{"compound": "InRhCl6", "space_group": "C2, no. 5", "method": "HSE06", "calculated layer band gap [eV]": 3.82}
{"compound": "IrBr3 (iridium(III) bromide)", "space_group": "C2/m, no. 12", "method": "HSE06", "calculated layer band gap [eV]": 3.15}
{"compound": "Gd2GeBr2", "space_group": "P-3m1, no. 164", "method": "r2SCAN+rVV10", "calculated layer band gap [eV]": 0.43}
{"compound": "CoF3 (cobalt trifluoride)", "space_group": "C2/m, no. 12", "method": "HSE06", "calculated layer band gap [eV]": 4.28}
{"compound": "CaCdSbI", "space_group": "R-3m", "method": "HSE06", "calculated layer band gap [eV]": 1.42}
{"compound": "C12H8CuN4O2", "space_group": "P21, no. 4", "method": "HSE06", "calculated layer band gap [eV]": 3.34}
{"compound": "C18H4CuF10N2O4", "space_group": "P-1, no. 2", "method": "HSE06", "calculated layer band gap [eV]": 3.37}
{"compound": "InBr3 (indium(III) bromide)", "space_group": "R-3, no. 148", "method": "HSE06", "calculated layer band gap [eV]": 4.22}